Computed values

Crystal & Symmetry & System & Method & Remark & Result \\
\hline
CaNb6Sn6 & P6/mmm, No. 191 & Cd on the Sn site (Cd_Sn) (site 1 of 3), 1/12 substitution & r2SCAN & - & lattice constant a 5.775 Å; lattice constant c 9.815 Å; mean distance from the doped site to its 6 nearest neighbours 3.016 Å; change in volume per atom 0.505 % \\
RuO2 & Pa-3 & Se substituting for O, 1 in 32 & PBEsol & - & density of states within about 0.4 eV of the Fermi level 0.562 states/eV per atom \\
Mn3Ge & Pm-3m, No. 221 & - & PBEsol & - & lattice constant a 3.592 Å \\
PdNiGe & P4/nmm, No. 129 & Au on the Ni site (Au_Ni), 1/8 substitution & HSE06 & - & substitution energy 1.7 eV \\
(11-20)-oriented NiGeO3 surface & R-3, No. 148 & 9.9 Å thick film & r2SCAN+rVV10 & - & electron affinity 5.2 eV \\
YRhAl4Ge2 & R-3m & (11-20) surface, 4.1 Å film & PBEsol & - & surface energy 1.3 J/m2 \\
Li2SrCaMg2Si2N6 & C2 & - & PET-MAD-S 1.6 (machine-learned potential) & - & volume 12 Å³/atom \\
MgCd2Hg2Te5 & Imm2 & (100) surface, 9.2 Å film & MS-B86bl & - & electron affinity 3.9 eV \\
(001)-oriented Sr4IrPd surface & C2/c, No. 15 & 9.6 Å thick film & MS-B86bl & doubtful: it includes the strain energy of another functional's geometry & surface energy 0.4 J/m2 \\
Ba2MoO4 & I4/mmm & (001) surface, 6.7 Å film & r2SCAN & - & density of states within about 0.2 eV of the Fermi level 0.522 states/eV per atom \\
(101)-oriented Pd2AgCu3 surface & P4/mmm, No. 123 & 11.4 Å thick film & TM & doubtful: it includes the strain energy of another functional's geometry & surface energy 2.0 J/m2 \\
MgCdSSe & Cm & (010) surface, 4.2 Å film & LDA & - & electron affinity 3.7 eV \\
γ-TiAl & P4/mmm & - & OFR2 & - & density of states within about 0.4 eV of the Fermi level 0.843 states/eV per atom \\
VGeO4 & I41md & (110) surface, 4.4 Å film & HSE06 & - & largest spin moment on one atom 0.999 μB \\
Sr3SeF3 & R-3, No. 148 & neutral native Se interstitial (Se_i), 28-atom simulation cell, with respect to the elemental phases & PBEsol & - & defect formation energy -4.5 eV \\
Mg4IrRh3 & R-3m & neutral Ir vacancy, 32-atom cell & WC & - & density of states within about 0.4 eV of the Fermi level 0.801 states/eV per atom \\
RbTbS2 & R-3m, No. 166 & Cs on the Rb site (Cs_Rb), 1/7 substitution & r2SCAN & - & net spin moment of the cell 42 μB; largest spin moment on one atom 5.810 μB \\
A15 V3Pt & Pm-3n & Pd substituting for V, 1 in 24 & PBEsol & - & substitution energy 0.2 eV \\
NiSnSb & R-3m, No. 166 & - & PBEsol & - & density of states within about 0.2 eV of the Fermi level 0.519 states/eV per atom \\
α-CdP2 & - & Sc on the Cd site (Sc_Cd), 1/16 substitution & HISS & - & computed gap between filled and empty levels 1.162 eV; net spin moment of the cell 1 μB; largest spin moment on one atom 0.524 μB \\
B2 NiAl & - & Ag on the Ni site (Ag_Ni), 1/16 substitution & AM05 & - & density of states within about 0.4 eV of the Fermi level 0.420 states/eV per atom \\
LaZrSbO6 & P312, No. 149 & N on the O site (N_O), 16.7% N doping & TPSSh & - & computed widest gap near the Fermi level 2.139 eV; computed gap between filled and empty levels 2.139 eV; net spin moment of the cell 1 μB; largest spin moment on one atom 0.575 μB \\
CsI2 & C2/m, No. 12 & - & CAM-B3LYP & - & shear modulus (Hill average) 1.62 GPa; Young's modulus (Hill average) 4.46 GPa; Poisson's ratio (Hill average) 0.373; longitudinal speed of sound in a polycrystal 1.526 km/s; transverse speed of sound in a polycrystal 0.688 km/s; elastic Debye temperature 58.24 K \\
(100)-oriented Ti3B4 surface & Immm, No. 71 & 6.0 Å thick film & PBEsol & - & density of states within about 0.2 eV of the Fermi level 0.575 states/eV per atom \\